Computed values

transition-state theory on rev-vdW-DF2//r2SCAN+rVV10 (no better than guessing on published processes) predicts that the initial uptake of (2,4-dimethylpentadienyl)(ethylcyclopentadienyl)ruthenium after the inhibitor (dimethylamino)trimethylsilane (100 Pa; a full layer wherever it stays) on TiN(100) (bare) versus OH-terminated a-SiO₂ at 4.1 per nm² (gas-phase precursor at a pressure of 10 Pa) (remark: this method missed its lab check on sticking probabilities; first steps on ideal surfaces, not a film's selectivity; one patch of a glass that a learned potential made; the limits are for a further step that takes 1 s or no time; the slab has a lower form; this approach missed its lab check on selectivity; uptake on SiO2 is rough; uptake on TiN(100) may be too high) has a lower bound of log10 of the TiN(100)-to-SiO₂ uptake-rate ratio at 150 °C of 23.1, a lower bound of log10 of the TiN(100)-to-SiO₂ uptake-rate ratio at 250 °C of 17.3, an upper bound on log10(r_TiN(100)/r_SiO₂) at 150 °C of 26.4 and an upper bound on log10(r_TiN(100)/r_SiO₂) at 250 °C of 21.4.